First-principles data

compound; space group; system; theory; remark; result
Rh; Fm-3m, no. 225; (111) cleavage with Mg replacing Rh atoms at the fracture plane, magnesium sheet concentration 4.0/nm², equivalent to 1 in every 4 primitive planar cells, neutral supercell, split at an interlayer distance of 2.19 Å; RPBE on rescaled r2SCAN geometries; "the same calculation in r2SCAN missed its lab check; may be of another magnetic state"; "change in relaxed ideal work of fracture per Mg atom (energy at the new surface minus that in the bulk, negative if embrittling) -0.33 eV; relative change in relaxed W_sep vs. the pure crystal -5.6 %"
AlN; P63mc; cleavage through a sheet of Mg on Al sites in the (10-10) plane, wurtzite structure, 1.62 Mg per nm² or 1 per 4 primitive cells of the plane, neutral cell, cut between atomic planes 1.79 Å apart, with Al and N outermost on both sides; r2SCAN+rVV10 on r2SCAN geometries; "not checked against measurements; may depend on the slab's thickness"; "change in relaxed ideal work of fracture per Mg atom (energy at the new surface minus that in the bulk, negative if embrittling) -1.86 eV; relative change in relaxed W_sep vs. the pure crystal -9.2 %; relaxed cleavage energy (sum over both faces) 4.76 J/m^2"
Cu; Fm-3m; cleavage through a sheet of Mg on Cu sites in the (111) plane, 4.52 Mg per nm² or 1 per 4 primitive cells of the plane, neutral cell, cut between atomic planes 2.06 Å apart; PBEsol on rescaled r2SCAN geometries; the same calculation in r2SCAN missed its lab check; "change in relaxed ideal work of fracture per Mg atom (energy at the new surface minus that in the bulk, negative if embrittling) -0.70 eV; relative change in relaxed W_sep vs. the pure crystal -15.5 %"